Task: estimate the r2SCAN result for orthorhombic Ti₂ZrTaGe₄Si₄ (C222, no. 21).
Answer: calculated E_gap 0.00 eV

Q: What does PBEsol give for monoclinic RuCo₅ (C2/m, no. 12)?
A: The calculated E_gap is 0.00 eV.

Q: What does PBE give for the (010) surface of Ga2AlP2As (Imm2) (3.9 Å film)?
A: The calculated E_gap is 1.90 eV.

Q: What does r2SCAN+D4 give for monoclinic Sb₃GaSe₂S₂Te₂ (Cm, no. 8)?
A: The calculated E_gap is 0.55 eV.

Q: What does PBE0@PBE give for a (110) slab of orthorhombic tridymite (SiO₂) (C222₁, no. 20) (thickness t = 13.1 Å)?
A: The calculated E_gap is 4.70 eV.
Experimentally, bulk SiO2 (quartz, P3121) has a band gap of 9.0 eV (approximate).

Q: What does SCAN give for rhombohedral Al₂PSb (R3m, no. 160)?
A: The calculated E_gap is 0.73 eV.

Q: What does PBE give for NbRu3Al2 (P-3m1)?
A: The calculated E_gap is 0.00 eV.

Q: What does HSE06@PBE give for the perovskite BaZrS₃(001) surface (Pnma, no. 62) (thickness t = 6.9 Å)?
A: The calculated E_gap is 2.81 eV.
As measured, bulk BaZrS3 (perovskite, Pnma) has a band gap of 1.73 eV (direct, UV-Vis and photoluminescence).

Task: estimate the HSE06@PBE result for triclinic Ge₂Se₃S (P1, no. 1).
Answer: calculated E_gap 2.57 eV

Q: What does revPBE give for the monoclinic Fe₂Co₅(100) surface (C2/m, no. 12) (thickness t = 4.1 Å)?
A: The calculated E_gap is 0.00 eV.

Q: What does PBEsol+D3 give for the trigonal CdZn₂SSe₂(112̄0) surface (P3m1, no. 156) (thickness t = 10.1 Å)?
A: The calculated E_gap is 1.94 eV.

Task: estimate the PBEsol result for CoNiSi2 (Pmn21).
Answer: calculated E_gap 0.00 eV